Calculated properties

PBEsol on HSE06 geometries gives a complex of C on a lattice site and Bi on a lattice site in silicon-I (charge 0, spin 1/2, about C3v symmetry, nucleus: Si with 3 Si at 2.33 to 2.34 Å and 1 Bi at 2.65 Å, 4.42 Å from the atom with the most spin, mean of 3 alike) (remark: the isotropic part lacks core polarization) an isotropic ²⁹Si hyperfine coupling a of -13.5 MHz and an axial ²⁹Si hyperfine coupling b (A∥ = a + 2b) of -7.29 MHz.